Computed values

Calculations on H in an interstitial position (H_i) in BaAg2O2 (I41/amd, #141) (in equilibrium with the phases into which the crystal would decompose) with r2SCAN with HSE06 band edges (remark: further charges may be stable) yield a formation energy in the +1 charge state with the Fermi level at the valence band maximum of 0.14 eV and a formation energy in the -1 charge state with the Fermi level at the valence band maximum of 4.68 eV.
Calculations on the (0001) face of GdPdZn (P-62m, #189) (top layer Gd3Pd, then Pd2Zn3) with r2SCAN yield a work function Φ of 3.24 eV.